When neutral antisite Pd on the Bi sublattice in Pd9ZnBi2 in P4/mmm, tetragonal (24-site supercell) is calculated with DFT (r2SCAN), the average nearest-neighbor outward relaxation at the defect site is -0.038 Å and the maximum host-atom displacement Δr_max is 0.107 Å.